Calculated properties

crystal	space group	case	theory	result
full-Heusler Fe2NbAl	Fm-3m	(110) surface, ending in Fe2NbAl over Fe2NbAl	r²SCAN	work function φ 4.5 eV
monoclinic Ca3LaIr intermetallic	C2/m	(0 0 1) surface, Ca-terminated, with La beneath	r²SCAN	surface energy per unit area 0.4 J m⁻²